Mo₃WTe₄SSe₃ (Pm) / LAK (remark: doubtful: it includes the strain energy of another functional's geometry) / mixing enthalpy with respect to Pm WMo₃S₅Se₃ and Pm WMo₃Te₅Se₃ 7.140 meV/atom